DFT results

r²SCAN run on P3SZr4 (space group R-3m, No. 166) finished: unit-cell edge length a = 3.732 angstrom, lattice constant c = 36.91 angstrom
GGA-PBEsol run on D024 Pt3Ti (space group P6_3/mmc, No. 194), Ga atom occupying a Pt lattice site (site 1 of 2), 1 in 24 finished: energy of substitution = 0.55 eV